Calculated properties

aqueous-phase Si–O bond scission by HF + H3O⁺ in the SiGe model cluster SiH(GeH3)2-OH (with 3 extra water molecules treated explicitly, 1 mol L⁻¹ preassembled etchant, via an associative pathway) was studied in ωB97M-V/SMD//B3LYP-D4 (remark: this method missed its lab check), where its ΔG(separated reactants → reactant complex) at 25 °C equals 17.5 kJ/mol, its ΔG(separated reactants → TS1) for Si-F formation with 3 H transfers at 25 °C equals 43.8 kJ/mol, its ΔG(separated reactants → intermediate adduct) at 25 °C equals 11.3 kJ/mol and its Gibbs energy ΔG of the post-reactive complex relative to the reactants at infinite separation (25 °C) equals 0.2 kJ/mol.
Ge–Ge bond scission by HF2⁻ in water for the germanium model cluster Ge(GeH3)(OH)2–GeH3 (microsolvated by 4 extra waters, 1 mol/L etchant, associative route) was studied in r2SCAN-D4/SMD//B3LYP-D4 (remark: this method missed its lab check), where its ΔG(separated reactants → reactant complex) at 25 °C equals 9.0 kJ/mol, its G_rel of the 1st TS (forming Ge–F bond, 25 °C, zero at separated reactants) equals 58.8 kJ/mol, its ΔG for forming the first intermediate, an adduct, from the separate reactants at 25 °C equals 33.5 kJ/mol, its free energy of the second transition state (Ge–Ge bond breaking with hydrogen transfer) with respect to the isolated reactants at 25 °C equals 102.6 kJ/mol, its G_rel of intermediate 2 after bond scission and attachment of a new group to the center (25 °C, reference: separated reactants) equals 98.3 kJ/mol and its Gibbs free energy of TS3 (H transfer) relative to the separated reactants at 25 °C equals 100.1 kJ/mol.
Within ωB97M-V/SMD//B3LYP-D4, Mo-O bond breaking by HBr(aq) in MoO3 modeled as a MoO2(OH)-OMoO2OH cluster (via initial addition of the incoming ligand to the metal, 1 M etchant as a preformed complex, 3 added explicit waters) (remark: this method missed its lab check; includes the metal's uptake of water; the metal may hold too few waters; forms with a further bridge, which can be much lower, were left out) is found to have a ΔG(separated reactants → reactant complex) at 25 °C of -9.4 kJ/mol, a ΔG of the intermediate vs. separated reactants (bond intact, new ligand other than H2O on the metal, 25 °C) of -6.7 kJ/mol and a Gibbs energy ΔG of the post-reactive complex relative to the reactants at infinite separation (25 °C) of 18.8 kJ/mol.
the aqueous-phase reaction of HF with SiH2(SiH3)-SiH3 (Si cluster model) that breaks the Si-Si bond (extra explicit H2O: 4, etchant: 1 mol/L, pathway: direct, no adduct) was studied in ωB97M-V/C-PCM//B3LYP-D4 (remark: this method missed its lab check), where its ΔG(separated reactants → reactant complex) at 25 °C equals 37.8 kJ/mol, its Gibbs energy at 25 °C of the activated complex (forming Si···F, breaking Si···Si, transfer of 3 H) minus that of the isolated reactants equals 117.6 kJ/mol and its Gibbs energy ΔG of the post-reactive complex relative to the reactants at infinite separation (25 °C) equals -42.9 kJ/mol.
the aqueous cleavage of the In-O bond of [In(OH)3-OSi(OH)3]⁻ (a cluster model of a silicate of In) by HF with H3O⁺ (via initial addition of the incoming ligand to the metal, 1 M etchant as a preformed complex, 3 added explicit waters) was studied in ωB97M-V/SMD//B3LYP-D4 (remark: this method missed its lab check; includes the metal's uptake of water; the metal may hold too few waters; forms with a further bridge, which can be much lower, were left out), where its ΔG(separated reactants → reactant complex) at 25 °C equals -105.6 kJ/mol and its G_rel of the 1st TS (forming In–F bond, 25 °C, zero at separated reactants) equals -80.2 kJ/mol.
Within r2SCAN-D4/SMD//B3LYP-D4, the aqueous cleavage of the Si-C bond of Si(OH)2F-CH2SiH3 (a cluster model of SiC or SiCO) by HF with H3O⁺ (with 3 extra water molecules treated explicitly, 1 mol L⁻¹ preassembled etchant, via an associative pathway) (remark: this method missed its lab check) is found to have a ΔG(separated reactants → reactant complex) at 25 °C of 24.7 kJ/mol, a ΔG at 25 °C from the separated reactants to the first transition state (Si–F bond formation with hydrogen transfer) of 51.5 kJ/mol, a ΔG(separated reactants → intermediate adduct) at 25 °C of 34.8 kJ/mol, a Gibbs free energy change ΔG on going from the separated reactants to the second TS (Si–C scission and hydrogen transfer) at 25 °C of 138.0 kJ/mol and a Gibbs energy ΔG of the post-reactive complex relative to the reactants at infinite separation (25 °C) of -70.9 kJ/mol.
NH3-assisted hydrolysis of the Ge–Si bond in the SiGe cluster model GeH(SiH3)2-SiH3 in aqueous solution (extra explicit H2O: 3, etchant: 1 mol/L, pathway: direct, no adduct) was studied in ωB97M-V/C-PCM//B3LYP-D4 (remark: this method missed its lab check), where its ΔG(separated reactants → reactant complex) at 25 °C equals 34.5 kJ/mol, its relative free energy of the first TS at 25 °C (Ge–O formation, Ge–Si rupture and H transfer, separated reactants taken as zero) equals 182.9 kJ/mol, its ΔG(separated reactants → intermediate) at 25 °C, with the bond cleaved and a new substituent on the central atom equals 159.3 kJ/mol, its free energy of the hydrogen-transfer transition state TS2 with respect to the isolated reactants at 25 °C equals 166.6 kJ/mol and its Gibbs energy ΔG of the post-reactive complex relative to the reactants at infinite separation (25 °C) equals 46.9 kJ/mol.
Si–O bond cleavage in the low-k organosilicate cluster model Si(CH3)2(OH)–OSiH3 by HF with HCl in aqueous solution (with 3 extra water molecules treated explicitly, 1 mol L⁻¹ preassembled etchant, via an associative pathway) was studied in ωB97M-V/SMD//B3LYP-D4 (remark: this method missed its lab check), where its ΔG(separated reactants → reactant complex) at 25 °C equals 17.9 kJ/mol, its ΔG at 25 °C from the separated reactants to the first transition state (Si–F bond formation with hydrogen transfer) equals 59.1 kJ/mol, its ΔG for forming the first intermediate, an adduct, from the separate reactants at 25 °C equals 51.5 kJ/mol, its free energy of the hydrogen-transfer transition state TS2 with respect to the isolated reactants at 25 °C equals 56.6 kJ/mol, its second-intermediate free energy referenced to the free reactants (adduct, 25 °C) equals 54.4 kJ/mol and its Gibbs energy ΔG of the post-reactive complex relative to the reactants at infinite separation (25 °C) equals -1.2 kJ/mol.